Simulation summary

Within PET-MAD-S 1.6 (machine-learned potential), InSbGaAl₂As₅ in No. 8 (remark: doubtful: the cell and its end members may not have kept one structure) is found to have a ΔH_mix relative to In₂GaAl₂As₅ (Cm) and Sb₂GaAl₂As₅ (Cm) of 35.40 meV atom⁻¹.